Simulation summary

In2AlCrS6 in C2/c by r2SCAN and PBEsol+U → highest LO frequency of the IR-active modes 410 cm⁻¹
Sc2Te5O13 in P-1 by r2SCAN and r2SCAN+rVV10 → highest LO frequency of the IR-active modes 838 cm⁻¹
orthorhombic VK3S4 in Pnma, #62 by r2SCAN and r2SCAN+rVV10 → highest LO frequency of the IR-active modes 517 cm⁻¹
Rb2Pt(CN)4 in Imma by r²SCAN → highest LO frequency of the IR-active modes 2182 cm⁻¹